DFT results

Within r²SCAN+rVV10, the reaction CH3* → CH2* + H* (decomposition of an adsorbed fragment; the group's H moves to a surface Si atom that is two bonds from its site, and its C atom bonds to a surface Si atom that is bonded to its site) at the two atoms of one dimer (Si-CH3 and Si-H) on otherwise clean Si(001)-(2×1) surface (lateral cell area of 2.36 nm²) (remark: this method missed its lab check on barriers; a bare dimer is flat rather than buckled in some state; a state with two lone dangling bonds may have a lower, spin-polarized form) is found to have an activation barrier of 1.99 eV and a reverse barrier of 1.66 eV. The reaction O-TaCl4* + GeH4 → O-TaHCl3* + GeH3Cl (ligand swap with a co-reactant; following O-H* + TaCl5 → O-TaCl4* + HCl; the grafted Ta is bonded to one O and one OH of the surface) on SiO2(101) surface (α-cristobalite) bearing 4.9 OH/nm² as single silanols (lateral cell area of 1.63 nm²) was studied in ωB97M-V//r²SCAN+rVV10 (remark: not checked against measurements), where its activation barrier (from the adsorbed state) equals 1.10 eV, its transition-state energy (relative to the separated reactants) equals 0.79 eV, its reverse barrier (from the adsorbed products) equals 0.47 eV and its overall barrier (largest rise from any state to a later one, desorption included) equals 1.14 eV.